Calculated properties

[PET-OMat] ZnNi3Fe2O8 (space group Cm), temperature: 800: CTE anisotropy Δα (max − min over a, b and c) between 300 K and 800 K, from MD using a universal MLIP = 1.4 ppm/°C